Calculated properties

Formula; Symmetry; System; Theory; Computed maximum gap around the Fermi energy [eV]; Computed electronic gap between occupied and empty levels [eV]; experimental value
LiNbO3-type MgO3Ti; -; -; r2SCANh; 4.842; 4.842; MgO3Ti (geikielite, R-3): band gap = 3.7 eV
AsKZn; P-6m2; arsenic-site silicon, 1 out of 12; HSE06 hybrid DFT; 0.988; 0.000; -